Q: What does r²SCAN+rVV10 give for triclinic C30H22Cl2N2O4Pt (space group P-1)?
A: The theoretical minimum vertical gap between the valence and conduction bands is 2.19 eV and the theoretical electronic band gap Eg with SOC included is 2.00 eV.